First-principles data

r2SCAN+rVV10 predicts that ScK3H4F2 [P-1, #2] has a calculated E_gap of 3.28 eV.

HLE17 predicts that ordered W1.5Mo0.5Cr [P4/mmm, #123] has a calculated E_gap of 0.00 eV.

HSE06 hybrid DFT gives Hf2ZrN4 [Cmcm] a calculated E_gap of 0.76 eV.

HSE06 hybrid DFT predicts that NbTlOBr4 [C2, #5] has a calculated E_gap of 1.80 eV.

HSE06 hybrid DFT gives a (100) slab of Au2Pd6Pt [C2/m, #12] (16.7 Å film) a calculated E_gap of 0.00 eV.

DFT (PBEsol) predicts that a (110) slab of Al5Ni4Nb [P4/mmm, #123] (8.1 Å film) has a calculated E_gap of 0.00 eV.

HSE06 hybrid DFT gives Cd3ZnMg2SeSTe4 [Cm, #8] a calculated E_gap of 1.91 eV.

sX-LDA predicts that ZnCd2SeTe2 [Cmc21, #36] has a calculated E_gap of 1.40 eV.

DFT-LDA predicts that BaRhIrSn2 [F222] has a calculated E_gap of 0.00 eV.

DFT-LDA gives a 2D slab of Sc2Se3 [R-3m, #166] (3 layers) a calculated E_gap of 1.24 eV. Experiment gives bulk Sc2Se3 (Fddd) a band gap of 2.13 eV.

HSE06 hybrid DFT gives a (110) slab of Au2IrMg3 [P4/mmm, #123] (13.4 Å film) a calculated E_gap of 0.00 eV.

WC predicts that W2VNbO10 [C2, #5] has a calculated E_gap of 0.00 eV.

MS1 predicts that a (10-10) slab of In6Pd2Rh [P-3m1, #164] (7.8 Å film) has a calculated E_gap of 0.00 eV.

HSE06 hybrid DFT gives the (11-20) surface of MnFeCoNi [P3m1] (6.1 Å film) a calculated E_gap of 0.00 eV.

HSE06 hybrid DFT predicts that a (010) slab of Al4La3Ge2 [C2/m, #12] (8.6 Å film) has a calculated E_gap of 0.00 eV.

HSE06 hybrid DFT gives the (11-20) surface of Sc4PtNi2Au [R-3m] (6.8 Å film) a calculated E_gap of 0.00 eV.